Simulation summary

In$_{2}$Zr$_{8}$N$_{9}$ [R$\bar{3}$m] was studied in DFT (r2SCAN), where its enthalpy of formation equals -1.66 eV per atom.
Within DFT (r2SCAN), Al$_{24}$SnGe$_{4}$TcO$_{48}$ [C2] is found to have an enthalpy of formation of -2.94 eV per atom.
Zn$_{4}$In$_{3}$GaAs$_{4}$Te$_{4}$ [P1] was studied in r2SCAN+rVV10, where its enthalpy of formation equals -0.42 eV per atom.
KGdCu$_{8}$Mg$_{2}$Si$_{4}$Te$_{4}$Se$_{12}$ [Pm] was studied in DFT (r2SCAN), where its enthalpy of formation equals -0.57 eV per atom.
Within r2SCAN+rVV10, LiBiO$_{2}$(OH)$_{2}$ [P2$_{1}$/c] is found to have an enthalpy of formation of -1.29 eV per atom.
Li$_{2}$IrGe [F$\bar{4}$3m] was studied in DFT (PBEsol), where its enthalpy of formation equals -0.43 eV per atom.
Within DFT (r2SCAN), Fe$_{6}$GeSb$_{3}$ [P6$_{3}$/m] is found to have an enthalpy of formation of 0.10 eV per atom.
CaGaAlSiN$_{4}$ [P3$_{1}$] was studied in DFT (r2SCAN), where its enthalpy of formation equals -1.24 eV per atom.
Within DFT (r2SCAN), BaZnBe$_{2}$O$_{4}$ [P$\bar{6}$2c] is found to have an enthalpy of formation of -2.58 eV per atom.
ordered Hf$_{0.75}$Zr$_{0.25}$C [R$\bar{3}$m] was studied in DFT (r2SCAN), where its enthalpy of formation equals -1.06 eV per atom.
Within DFT (r2SCAN), Pd$_{4}$GeP [Pnma] is found to have an enthalpy of formation of -0.49 eV per atom.
Within r2SCAN+U, Ba$_{2}$HfO$_{4}$ [I4/mmm] is found to have an enthalpy of formation of -3.51 eV per atom.
Within r2SCAN+rVV10, InSbO$_{4}$ [P2$_{1}$/c] is found to have an enthalpy of formation of -1.79 eV per atom.
Within DFT (r2SCAN), Ta$_{7}$Se$_{2}$S [Cm] is found to have an enthalpy of formation of -0.50 eV per atom.
GeSi7 [P63mc] was studied in r2SCAN+rVV10, where its enthalpy of formation equals 0.02 eV per atom.
Within DFT (r2SCAN), YOsAl$_{2}$ [Cmcm] is found to have an enthalpy of formation of -0.53 eV per atom.
Within HSEsol, In$_{23}$NbSb$_{8}$S$_{48}$ [Pm] is found to have an enthalpy of formation of -0.57 eV per atom.
Within DFT (r2SCAN), Fe$_{3}$Pt$_{5}$Al [C2] is found to have an enthalpy of formation of -0.42 eV per atom.
Ge$_{15}$P$_{8}$Te$_{3}$Br [Pm$\bar{3}$n] was studied in r2SCAN+rVV10, where its enthalpy of formation equals -0.03 eV per atom.
SiPCl [R3m] was studied in r2SCAN+rVV10, where its enthalpy of formation equals -0.71 eV per atom.
Ba$_{4}$Nd$_{2}$Cu$_{5}$TaO$_{14}$ [P4/mbm] was studied in DFT (r2SCAN), where its enthalpy of formation equals -2.39 eV per atom.
Within DFT (r2SCAN), RbSc$_{2}$Hf$_{2}$N$_{5}$ [R$\bar{3}$m] is found to have an enthalpy of formation of -1.80 eV per atom.
Within DFT (r2SCAN), EuZrSi2O7 [C2] is found to have an enthalpy of formation of -3.30 eV per atom.
Within r2SCAN+rVV10, LiMgMnIn13GaAs16 [P1] is found to have an enthalpy of formation of -0.37 eV per atom.
HfPt$_{6}$Ag [P4/mmm] was studied in DFT (r2SCAN), where its enthalpy of formation equals -0.60 eV per atom.
Zr$_{5}$As$_{3}$O [P6$_{3}$/mcm] was studied in DFT (r2SCAN), where its enthalpy of formation equals -1.53 eV per atom.
Within r2SCAN+rVV10, RbLa$_{3}$Te$_{4}$ [P6$_{3}$/mmc] is found to have an enthalpy of formation of -1.78 eV per atom.
Cd$_{3}$I$_{5}$ [P3m1] was studied in r2SCAN+rVV10, where its enthalpy of formation equals -0.65 eV per atom.
Ti$_{2}$Si$_{3}$As [I$\bar{4}$m2] was studied in DFT (r2SCAN), where its enthalpy of formation equals -0.56 eV per atom.
Ta$_{27}$Se$_{8}$S$_{4}$ [C2/m] was studied in DFT (r2SCAN), where its enthalpy of formation equals -0.53 eV per atom.
Within DFT (r2SCAN), LuCo$_{2}$Si$_{2}$ [I4/mmm] is found to have an enthalpy of formation of -0.75 eV per atom.
Within DFT (r2SCAN), ordered TiGe$_{0.5}$Si$_{1.5}$ [Pmmn] is found to have an enthalpy of formation of -0.50 eV per atom.